Simulation summary

Q: What does harmonic transition-state theory on r2SCAN+rVV10//rev-vdW-DF2 give for the reaction HCHO* → CH2* + O* on Ir(100) (remark: the same calculation in rev-vdW-DF2 missed its lab check on barriers)?
A: The log10 of the forward rate constant in s⁻¹ (200 °C) is 3.5, the log10 of the forward rate constant in s⁻¹ (300 °C) is 5.3, the log10 of the forward rate constant in s⁻¹ (400 °C) is 6.5, the log10 of the backward rate constant in s⁻¹ (300 °C, per site at unit coverages) is 3.5 and the log10 of the reaction probability per collision from the gas (300 °C) is 0.0.

Task: estimate the harmonic transition-state theory on r2SCAN+rVV10//rev-vdW-DF2 result for the dissociation of adsorbed CHCHCHCHCH into adsorbed CHCHCH and C2H2 on the Al-terminated NiAl(100) surface (remark: the same calculation in rev-vdW-DF2 missed its lab check on barriers).
Answer: log10 of the forward rate constant in s⁻¹ (200 °C) 5.8, log10 of the forward rate constant in s⁻¹ (300 °C) 7.1, log10 of the forward rate constant in s⁻¹ (400 °C) 8.1 and log10 of the backward rate constant in s⁻¹ (300 °C, per site at unit coverages) -0.7

Q: What does harmonic transition-state theory on rev-vdW-DF2 give for the reaction HfCp(NH)Cl* → HfCpCl* + NH* on Hf/N-terminated HfN(100) (remark: this method missed its lab check on barriers)?
A: The log10 of the forward rate constant in s⁻¹ (200 °C) is -9.4, the log10 of the forward rate constant in s⁻¹ (300 °C) is -5.4, the log10 of the forward rate constant in s⁻¹ (400 °C) is -2.6 and the log10 of the backward rate constant in s⁻¹ (300 °C, per site at unit coverages) is 8.2.

Q: What does harmonic transition-state theory on r2SCAN+rVV10//rev-vdW-DF2 give for CH3CH2C(ads) → CH3CHC(ads) + H(ads) on Al/Cu-terminated θ-CuAl2(101) (remark: the same calculation in rev-vdW-DF2 missed its lab check on barriers)?
A: The log10 of the forward rate constant in s⁻¹ (200 °C) is 4.8, the log10 of the forward rate constant in s⁻¹ (300 °C) is 6.2, the log10 of the forward rate constant in s⁻¹ (400 °C) is 7.2 and the log10 of the backward rate constant in s⁻¹ (300 °C, per site at unit coverages) is 4.7.

Q: What does harmonic transition-state theory on optB88-vdW//rev-vdW-DF2 give for the reaction Ti(CH3)2Cp2* + H* → Ti(CH3)2(Cp)* + CpH* on Si-terminated C54-TiSi2(111) precovered with 13.2 H per nm² (surface cell area 1.82 nm²) (remark: the same calculation in rev-vdW-DF2 missed its lab check on clean surfaces' barriers; the surface itself rearranges; the layer rearranges into a lower form than its reference; the layer has a lower arrangement that the search missed; the search may have missed a lower arrangement of the layer; may include a further rebuilding of the surface; only an estimate, as no saddle converged; may be too fast, as any rise to the separated fragments isn't counted)?
A: The log10 of the forward rate constant in s⁻¹ (200 °C, per site at unit coverages) is -4.5, the log10 of the forward rate constant in s⁻¹ (300 °C, per site at unit coverages) is -1.3 and the log10 of the forward rate constant in s⁻¹ (400 °C, per site at unit coverages) is 0.9.

Task: estimate the harmonic transition-state theory on RPBE//rev-vdW-DF2 result for the reaction (CH3)2NNH2* → CH3N(CH2)NH2* + H* on Rh(111) precovered with 1.9 (MeCp) per nm² (1.57 nm² cell) (remark: may be too fast, as any rise to the separated fragments isn't counted; the reactant is unbound in this method, so this means little).
Answer: log10 of the forward rate constant in s⁻¹ (200 °C) 4.4, log10 of the forward rate constant in s⁻¹ (300 °C) 5.8 and log10 of the forward rate constant in s⁻¹ (400 °C) 6.8

Q: What does harmonic transition-state theory on rev-vdW-DF2 give for the dissociation of adsorbed SiIN(CH3)2 into adsorbed N(CH3)2 and SiI on the Si-terminated Mo5Si3(110) surface (remark: this method missed its lab check on barriers)?
A: The log10 of the forward rate constant in s⁻¹ (200 °C) is 2.3, the log10 of the forward rate constant in s⁻¹ (300 °C) is 4.0, the log10 of the forward rate constant in s⁻¹ (400 °C) is 5.2 and the log10 of the backward rate constant in s⁻¹ (300 °C, per site at unit coverages) is 1.8.

Task: estimate the harmonic transition-state theory on r2SCAN+rVV10//rev-vdW-DF2 result for the dissociation of adsorbed Al(C2H5)F2 into adsorbed AlF2 and C2H5 on the Al-terminated Ni2Al3(10-11) surface (remark: the same calculation in rev-vdW-DF2 missed its lab check on barriers).
Answer: log10 of the forward rate constant in s⁻¹ (200 °C) 6.5, log10 of the forward rate constant in s⁻¹ (300 °C) 7.6, log10 of the forward rate constant in s⁻¹ (400 °C) 8.3, log10 of the backward rate constant in s⁻¹ (300 °C, per site at unit coverages) 10.1 and log10 of the reaction probability per collision from the gas (300 °C) 0.0

Q: What does harmonic transition-state theory on RPBE//rev-vdW-DF2 give for Zr(C2H5)Br3* + H* ⟶ ZrBr3* + C2H6* on the Al-terminated (110) slab of ZrAl3 in the D0₂₃ structure?
A: The log10 of the forward rate constant in s⁻¹ (200 °C, per site at unit coverages) is 6.8, the log10 of the forward rate constant in s⁻¹ (300 °C, per site at unit coverages) is 8.0, the log10 of the forward rate constant in s⁻¹ (400 °C, per site at unit coverages) is 8.9 and the log10 of the backward rate constant in s⁻¹ (300 °C, per site at unit coverages) is 3.6.

Q: What does harmonic transition-state theory on RPBE//rev-vdW-DF2 give for the reaction MoCp(CO)2(NO)* → MoCp(CO)2* + NO* on Mo(321) precovered with 10.8 O per nm² (surface cell area 1.67 nm²) (remark: may be too fast, as any rise to the separated fragments isn't counted)?
A: The log10 of the forward rate constant in s⁻¹ (200 °C) is 4.6, the log10 of the forward rate constant in s⁻¹ (300 °C) is 6.1, the log10 of the forward rate constant in s⁻¹ (400 °C) is 7.1 and the log10 of the reaction probability per collision from the gas (300 °C, if the layer doesn't block it) is -16.0.

Task: estimate the harmonic transition-state theory on r2SCAN+rVV10//rev-vdW-DF2 result for the reaction Ru(cod)(CO)3* → Ru(cod)(CO)2* + CO* on Ru(0001) precovered with 7.5 O per nm² (1.59 nm² cell, cod: 1,5-cyclooctadiene) (remark: the same calculation in rev-vdW-DF2 missed its lab check on clean surfaces' barriers; a ligand is bound by another atom than usual; the barrier may be far too high, as the path may not begin at the reactant's lowest pose; may be too fast, as any rise to the separated fragments isn't counted).
Answer: log10 of the forward rate constant in s⁻¹ (200 °C) 7.4, log10 of the forward rate constant in s⁻¹ (300 °C) 8.4 and log10 of the forward rate constant in s⁻¹ (400 °C) 9.2

Q: What does harmonic transition-state theory on optB88-vdW//rev-vdW-DF2 give for the reaction Co(CH3CH(CH2)NC(CH3)NCH(CH3)CH3)* → Co* + CH3CH(CH2)NC(CH3)NCH(CH3)CH3* on Co/Si-terminated CoSi(100) precovered with 15.4 Si per nm² (surface cell area 1.56 nm²) (remark: the same calculation in rev-vdW-DF2 missed its lab check on clean surfaces' barriers; the surface itself rearranges; the layer rearranges into a higher form than its reference, and a lower one may exist; the layer is metastable)?
A: The log10 of the forward rate constant in s⁻¹ (200 °C) is 0.4, the log10 of the forward rate constant in s⁻¹ (300 °C) is 2.6 and the log10 of the forward rate constant in s⁻¹ (400 °C) is 4.1.

Q: What does harmonic transition-state theory on optB88-vdW//rev-vdW-DF2 give for the reaction Pt(CH3)2(Cp)* → Pt(CH3)2* + (Cp)* on Si-terminated PtSi(011) (axes b < a < c) (remark: the same calculation in rev-vdW-DF2 missed its lab check on barriers; the barrier may be too low, as DFT didn't follow the whole path)?
A: The log10 of the forward rate constant in s⁻¹ (200 °C) is 10.2, the log10 of the forward rate constant in s⁻¹ (300 °C) is 10.7 and the log10 of the forward rate constant in s⁻¹ (400 °C) is 11.1.

Task: estimate the harmonic transition-state theory on r2SCAN+rVV10//rev-vdW-DF2 result for the reaction dmap* → CH3CHCH2N(CH3)CH3* + O* on Ni/Si-terminated NiSi(010) (axes b < a < c) (dmap: 1-dimethylamino-2-propoxide) (remark: the same calculation in rev-vdW-DF2 missed its lab check on barriers).
Answer: log10 of the forward rate constant in s⁻¹ (200 °C) -0.8, log10 of the forward rate constant in s⁻¹ (300 °C) 1.7, log10 of the forward rate constant in s⁻¹ (400 °C) 3.5 and log10 of the backward rate constant in s⁻¹ (300 °C, per site at unit coverages) -10.1

Q: What does harmonic transition-state theory on r2SCAN+rVV10//rev-vdW-DF2 give for the reaction Al(N(CH3)2)2(Me-amd)* → Al(N(CH3)2)(Me-amd)* + N(CH3)2* on Al/Cu-terminated η2-CuAl(001) (axes b < c < a) (Me-amd: N,N'-dimethylacetamidinate) (remark: the same calculation in rev-vdW-DF2 missed its lab check on barriers; the barrier may be too low, as DFT didn't follow the whole path)?
A: The log10 of the forward rate constant in s⁻¹ (200 °C) is 3.5, the log10 of the forward rate constant in s⁻¹ (300 °C) is 5.3, the log10 of the forward rate constant in s⁻¹ (400 °C) is 6.6, the log10 of the backward rate constant in s⁻¹ (300 °C, per site at unit coverages) is 6.6 and the log10 of the reaction probability per collision from the gas (300 °C) is 0.0.

Task: estimate the harmonic transition-state theory on r2SCAN+rVV10//rev-vdW-DF2 result for the elementary step CCHCH2CHC* + * → CCHCHCHC* + H* on Pt(111) (remark: the same calculation in rev-vdW-DF2 missed its lab check on barriers).
Answer: log10 of the forward rate constant in s⁻¹ (200 °C) 1.8, log10 of the forward rate constant in s⁻¹ (300 °C) 3.8, log10 of the forward rate constant in s⁻¹ (400 °C) 5.2 and log10 of the backward rate constant in s⁻¹ (300 °C, per site at unit coverages) 3.3